Computed values

| crystal | case | theory | remark | thermochemical threshold energy at 0 K [eV] |
|---|---|---|---|---|
| gas-phase dissociative ionization e⁻ + SnCl3(NEt2) → SnCl2(NEt2)⁺ (as loosely held pieces) + Cl + 2 e⁻ | - | PBE0-D3(BJ)//ωB97X-D3(BJ) | not checked against measurements | 9.35 |
| dissociative ionization of gaseous PtS by electron impact to give Pt + S⁺ + 2 e⁻ | - | CCSD(T)//ωB97X-D3(BJ) | not checked against measurements; includes a large, rough spin-orbit shift; a ground state's spin is unsure | 14.25 |
| gas-phase dissociative ionization e⁻ + CF3CH=CHF → CF3CCHF⁺ (rearranged) + H + 2 e⁻ | parent molecule: (E)-1,3,3,3-tetrafluoropropene | ωB97M-V//ωB97X-D3(BJ) | - | 12.66 |
| gas-phase dissociative electron attachment e⁻ + MoO2Et → Mo(O)Et⁻ + O | - | PBE0-D3(BJ)//ωB97X-D3(BJ) | not checked against measurements; a ground state's spin is unsure | 5.79 |
| gas-phase dissociative electron attachment e⁻ + BMe(NMe3) → B(NMe3) + CH3⁻ | - | PBE0-D3(BJ)//ωB97X-D3(BJ) | not checked against measurements | 3.54 |
| the gas-phase ion-pair formation e⁻ + Ti(NEtMe) → Ti⁻ + NEtMe⁺ (rearranged) + e⁻ | - | r²SCAN-D4//ωB97X-D3(BJ) | not checked against measurements; a ground state's spin is unsure | 7.99 |
| gas-phase dissociative ionization e⁻ + MoCpCl(CO) → MoCpCl⁺ + CO + 2 e⁻ | - | r²SCAN-D4//ωB97X-D3(BJ) | not checked against measurements | 8.23 |
| gas-phase dissociative electron attachment e⁻ + SiMe2(NiPr2) → SiMe(NiPr2) + CH3⁻ | - | B2GP-PLYP-D3(BJ)//ωB97X-D3(BJ) | not checked against measurements | 2.07 |